Calculated properties

At the binary-encounter-Bethe (BEB) theory on G0W0 levels//ωB97X-D3(BJ) level, gaseous FeOBr2 (name: dibromooxoiron) (remark: not checked against measurements) shows a total electron-impact ionization cross section at 100 eV of 12.3 Å², a total electron-impact ionization cross section at 200 eV of 10.0 Å², a total electron-impact ionization cross section at 500 eV of 6.10 Å² and a total electron-impact ionization cross section at 1000 eV of 3.76 Å².

At the binary-encounter-Bethe (BEB) theory on G0W0 levels//ωB97X-D3(BJ) level, gaseous B2(OH)4 (name: tetrahydroxydiboron) (remark: not checked against measurements) shows a total electron-impact ionization cross section at 100 eV of 11.1 Å², a total electron-impact ionization cross section at 200 eV of 9.48 Å², a total electron-impact ionization cross section at 500 eV of 5.89 Å² and a total electron-impact ionization cross section at 1000 eV of 3.65 Å².

At the binary-encounter-Bethe (BEB) theory on G0W0 levels//ωB97X-D3(BJ) level, gaseous SbHF2 (name: difluorohydridoantimony) (remark: not checked against measurements) shows a total electron-impact ionization cross section at 100 eV of 6.52 Å², a total electron-impact ionization cross section at 200 eV of 5.54 Å², a total electron-impact ionization cross section at 500 eV of 3.46 Å² and a total electron-impact ionization cross section at 1000 eV of 2.15 Å².

According to binary-encounter-Bethe (BEB) theory on G0W0 levels//ωB97X-D3(BJ), gaseous AlMe(OH)2 (name: dihydroxo(methyl)aluminium) (remark: not checked against measurements) has a total electron-impact ionization cross section at 100 eV of 9.74 Å², a total electron-impact ionization cross section at 200 eV of 7.92 Å², a total electron-impact ionization cross section at 500 eV of 4.74 Å² and a total electron-impact ionization cross section at 1000 eV of 2.89 Å².

At the binary-encounter-Bethe (BEB) theory on G0W0 levels//ωB97X-D3(BJ) level, gaseous B(OEt)3 (name: triethoxyborane (TEB)) (remark: not checked against measurements) shows a total electron-impact ionization cross section at 100 eV of 23.9 Å², a total electron-impact ionization cross section at 200 eV of 19.4 Å², a total electron-impact ionization cross section at 500 eV of 11.6 Å² and a total electron-impact ionization cross section at 1000 eV of 7.09 Å².

At the binary-encounter-Bethe (BEB) theory on G0W0 levels//ωB97X-D3(BJ) level, gaseous BHEt2 (name: diethylborane) (remark: not checked against measurements) shows a total electron-impact ionization cross section at 100 eV of 14.1 Å², a total electron-impact ionization cross section at 200 eV of 11.0 Å², a total electron-impact ionization cross section at 500 eV of 6.36 Å² and a total electron-impact ionization cross section at 1000 eV of 3.83 Å².

At the binary-encounter-Bethe (BEB) theory on G0W0 levels//ωB97X-D3(BJ) level, gaseous SnCl3(SMe) (name: trichloro(methanethiolato)tin) (remark: not checked against measurements) shows a total electron-impact ionization cross section at 100 eV of 19.2 Å², a total electron-impact ionization cross section at 200 eV of 14.6 Å², a total electron-impact ionization cross section at 500 eV of 8.25 Å² and a total electron-impact ionization cross section at 1000 eV of 4.92 Å².